BaInGe (P6<sub>3</sub>/mmc) / r2SCAN meta-GGA / interband ε2 (3 eV) 12 / interband ε2 (5 eV) 6.8
Cs<sub>2</sub>NbCl<sub>6</sub> (Fm-3m) / r²SCAN+rVV10 / magnetisation 0.044 T
Ti2MnCoRh2Ga2 (P-4m2) / r2SCAN meta-GGA / energy of formation -0.66 eV per atom
Ba2ZnIn4Al3 (P-4m2) / r2SCAN meta-GGA / electrons per atom (filled shells, In 5p) 2.5 / band centre from the Fermi level (filled shells, In 5p) -2.64 eV / electrons per atom (filled shells, Al 3p) 2.4 / band centre from the Fermi level (filled shells, Al 3p) -2.85 eV
CuPdF4 (P21/c) / r²SCAN+U / nearest neighbours (Cu–F) 1.88 Å / nearest neighbours (Pd–F) 1.97 Å
Cu<sub>2</sub>ZrSeS<sub>2</sub> (C2/m) / r2SCAN meta-GGA / field gradient Vzz (Zr) -4.63 ×10²¹ V/m² / field gradient's asymmetry (Zr) 0.66 / quadrupole coupling size (Zr) 19.7 MHz / highest NQR line (Zr) 5.51 MHz / field gradient Vzz (Se) -9.02 ×10²¹ V/m² / field gradient's asymmetry (Se) 0.55
MoRu<sub>3</sub> (P6<sub>3</sub>/mmc) / r2SCAN meta-GGA / nearest neighbours (Mo–Ru) 2.68 Å
Cs<sub>2</sub>RbMg<sub>3</sub>H<sub>9</sub> (R-3m) / r2SCAN meta-GGA / r2SCAN gap without the coupling 3.43 eV